First-principles data

Within PBE+U, orthorhombic Pb2ZrTiO6 in Amm2, #38 (-0.75% (001) biaxial strain) (remark: doubtful) is found to have a hole conductivity effective mass (directional harmonic mean) of 0.614 m₀. Within LAK, orthorhombic In3GaAlP5 in Imm2, #44 is found to have a hole conductivity effective mass (directional harmonic mean) of 0.280 m₀.